Calculations on CuPtRhTi (Pmmm, #47) (external pressure of 6 GPa) with MACE-MPA-0 (machine-learned potential) yield a volume per atom of 13.8 A^3/atom.